{"formula": "orthorhombic ordered Cd0.5Zn0.5Se", "sg": "Pmc21", "xc": "r²SCAN", "lowest optical phonon at the zone centre (negative if imaginary) [cm⁻¹]": 37.17}